First-principles data

r2SCAN meta-GGA gives the (112) surface of Na2ZnSnO4 (space group I-42m) a surface energy of 0.89 J/m².
r²SCAN+U predicts that AlCr₇O₁₂ (space group P3, no. 143) has a density of 5.07 g/cm³ and an energy above competing phases of 40 meV/atom.
r2SCAN meta-GGA predicts that Ca₂Ge₂O₆(O₂) (space group P1̄, no. 2) has a density of 3.61 g/cm³ and a cohesive energy of 4.94 eV/atom.
diffusion Monte Carlo on cohesion (with LDA's fixed nodes, against r²SCAN+rVV10) gives Te₃SeO₁₂ (space group R3̄, no. 148) a correction by diffusion Monte Carlo to the cohesive energy of -0.47 eV per atom.